Calculated properties

## transition state of the gas-phase abstraction reaction between MoCl5 and CH3 to give MoCl4 and CH3Cl, triplet channel
ωB97X-D3(BJ) results
Mo-Cl distance (breaking bond): 2.39 Å
Mo-Cl Mayer bond order (breaking bond): 0.85
C-Cl distance (forming bond): 2.49 Å
C-Cl Mayer bond order (forming bond): 0.24

## NH3(ads) → NH2(ads) + H(ads) on NiAl(110) with mixed Al/Ni termination
harmonic transition-state theory on RPBE//rev-vdW-DF2 results
log10 of the forward rate constant in s⁻¹ (200 °C): 0.9
log10 of the forward rate constant in s⁻¹ (300 °C): 2.9
log10 of the forward rate constant in s⁻¹ (400 °C): 4.3
log10 of the backward rate constant in s⁻¹ (300 °C, per site at unit coverages): 5.6
log10 of the reaction probability per collision from the gas (300 °C): -8.7

## Si dangling bond back-bonded to two Si and one O near the Al2O3/Si(001) interface, 0.6 Å into the Si from interface 1, the upper (001) face of Si against Al2O3, total charge +1, reaction: Si-H + H on an anion → bare Si + H2
HSE06 results
remark: one path at one site in one model; this method missed its lab check
forward barrier: 1.23 eV

## Al at the Cu(111)/bilayer graphene coincidence interface, 1 solute per 0.66 nm², 12:13 surface-cell coincidence, twist 16.1°, graphene strain -1.5% and -1.5%
r2SCAN+rVV10 results
remark: not checked against measurements; an idealized interface, with no sites tried inside the graphene
segregation energy from a substitutional site in bulk Cu (negative if bound) (most stable site): -0.08 eV